DFT results

Task: estimate the DFT-PBEsol result for the GaIr2LaTi(100) surface [I-4m2, tetragonal] (film 8.1 angstroms in thickness).
Answer: surface formation energy 1.62 J/m^2